{"formula": "amorphous InGaZnO4 cooled from the melt at 3 K/ps", "case": "O atom (bonded to 1 In, 2 Ga and 1 Zn; 3.79 Å from the defect) at an O vacancy holding one H (charge +1; as H on metal; the missing O was bonded to 3 Ga; nearest metals Ga at 1.6 Å, Ga at 2.1 Å, Ga at 2.7 Å, Ga at 2.8 Å and In at 3.3 Å)", "xc": "HSE06 on r2SCAN geometries", "remark": "such values missed their lab check; a learned potential made the glass; includes a lasting rearrangement of the glass", "electric quadrupole coupling constant C_Q of the O-17 nucleus [MHz]": -2.88}
{"formula": "amorphous In-Ga-Zn oxide (In:Ga:Zn = 2:1:1)", "case": "O atom (bonded to 4 In at 2.07 to 2.63 Å), defect-free, quenched sample 5", "xc": "LAK on r2SCAN geometries", "remark": "such values missed their lab check; a learned potential made the glass", "electric quadrupole coupling constant C_Q of the O-17 nucleus [MHz]": 2.30}